Formula & Space group & System & Theory & Result \\
\hline
AlBiPAs & Pmm2, No. 25 & 2 GPa & PBEsol & distance from P to its farthest first-shell neighbor 2.345 Å; volume strain εV -3.258 % \\
copper cobalt nickel phosphide Cu3CoNi2P3 & Amm2, No. 38 & - & PBE & distance from P to its farthest first-shell neighbor 2.537 Å \\
SnPSe3 & P21/c & -1% uniaxial strain along [100] & PBE & distance from P to its farthest first-shell neighbor 2.260 Å; average transverse strain 0.317 % \\
ordered Ta0.5Nb0.5P & Imm2, No. 44 & under biaxial strain of +1% in the (100) plane & PBEsol & distance from P to its farthest first-shell neighbor 2.530 Å; strain component in the direction normal to (100) -0.829 % \\